First-principles data

Compound; Symmetry; System; Method; Remark; Refractive index; Birefringence; observed
grossular (Ca3Al2Si3O12); -; on the r2SCAN+rVV10 structure; DFT (r2SCAN); of the electrons alone, at long wavelengths; 1.75; 0.000; refractive index 1.734 (grossular garnet, at 589 nm)
DGG (Dy3Ga5O12); Ia-3d; -; hybrid DFT (HSE06); of the electrons alone, at long wavelengths; 1.92; 0.000; -
rhombohedral Bi2Te3; R-3m; -; r²SCAN+D3; of the electrons alone, at long wavelengths; 4.91; 1.01; refractive index 9 (at 15000 nm)
weissbergite (TlSbS2); P-1; -; PBE+D3; of the electrons alone, at long wavelengths; 3.34; 0.604; -
AlSb; F-43m; -; PBE0; of the electrons alone, at long wavelengths; 3.12; 0.000; refractive index 3.5 (at the band-gap energy)
PbO; P4/nmm; -; revPBE; "it relaxed far from the starting structure; of the electrons alone, at long wavelengths"; 1.80; 0.421; refractive index 2.61 (litharge, average index, visible), size of the birefringence 0.13 (litharge, at 671 nm, ordinary minus extraordinary index, Li light)
silver(I) molybdate (Ag2MoO4); Fd-3m; on the r2SCAN+D4 structure; DFT (r2SCAN); of the electrons alone, at long wavelengths; 2.21; 0.000; -
danburite (CaSi2B2O8); -; -; r²SCAN+D3; of the electrons alone, at long wavelengths; 1.65; 0.00442; refractive index 1.633 (danburite, at 589 nm), size of the birefringence 0.006 (danburite, single crystal, at 589 nm)
rock-salt potassium bromide; Fm-3m; -; DFT (r2SCAN); of the electrons alone, at long wavelengths; 1.56; 0.000; refractive index 1.54 (at 1550 nm)
fluorite-type strontium chloride; -; -; revPBE; of the electrons alone, at long wavelengths; 1.67; 0.000; refractive index 1.65 (at 589 nm)
scheelite-type PWO; -; -; DFT (r2SCAN); of the electrons alone, at long wavelengths; 2.13; 0.0607; refractive index 2.3 (single crystal), size of the birefringence 0.08 (stolzite, at 589 nm)
silicon-I; -; -; HSEsol; of the electrons alone, at long wavelengths; 3.36; 0.000; refractive index 3.42 (mid-infrared)
double perovskite Ba2MgWO6; Fm-3m; -; PBE0; of the electrons alone, at long wavelengths; 2.00; 0.000; -
α-lithium zinc phosphate; -; -; DFT-LDA; of the electrons alone, at long wavelengths; 1.66; 0.0128; -
spinel cadmium chromium selenide; Fd-3m; -; DFT (PBE); of the electrons alone, at long wavelengths; 3.55; 0.000; refractive index 3.02 (spinel, 298 K)
thallium(I) chloride (TlCl); Pm-3m; -; DFT (PBE); of the electrons alone, at long wavelengths; 2.25; 0.000; refractive index 2.247 (at 589 nm, 298 K)
LiAl(PO4)(OH); P-1; -; PBE0; of the electrons alone, at long wavelengths; 1.61; 0.0292; refractive index 1.636 (montebrasite, at 589 nm, greatest principal value)
nickel(II) oxide (NiO); Fm-3m; on the r2SCAN+U structure; DFT (PBEsol); on the structure from r²SCAN+U, of the electrons alone, at long wavelengths; 4.60; 0.000; refractive index 2.37 (at 670.8 nm), size of the birefringence 0.003 (at 590 nm, thin layer, single antiferromagnetic domain below Néel temperature, optic axis [111], approximate)
orthorhombic erbium orthoferrite; -; -; PBE0; of the electrons alone, at long wavelengths; 2.22; 0.0540; -
tetragonal barium peroxide; I4/mmm; -; B3LYP; of the electrons alone, at long wavelengths; 1.77; 0.0756; refractive index 1.775 (at 589 nm, middle principal value)
chalcopyrite cadmium silicon arsenide; -; -; revPBE+D3; of the electrons alone, at long wavelengths; 3.57; 0.0216; -
YIG (YIG); -; on the r2SCAN+U structure; r²SCAN+U with independent particles and r²SCAN+U's gap, at long wavelengths; -; 2.20; 0.000; refractive index 2.22 (single crystal, at 1153 nm)
wurtzite CdS; P63mc; -; RPBE; of the electrons alone, at long wavelengths; 2.43; 0.0149; refractive index 2.506 (greenockite, at 589 nm), size of the birefringence 0.017 (single crystal, at 1400 nm)
thallium titanyl phosphate (TlTiO(PO4)); Pna2_1; -; RPBE; of the electrons alone, at long wavelengths; 2.06; 0.0512; -